DFT results

formula; system; method; remark; passivation reaction energy (negative if exothermic) exchanging atoms with orthorhombic S8 and grey As (Fermi level at mid-gap of In0.5Ga0.5As) [eV]
As dangling bond (backed by one As, one Ga and one In) with S in place of the As near the interface of Al2O3 on As-terminated In0.5Ga0.5As(001); 0.9 Å into the In0.5Ga0.5As from interface 1, the upper As-terminated (001) face of In0.5Ga0.5As against Al2O3; HISS; "one site in one model; not checked against measurements"; -0.95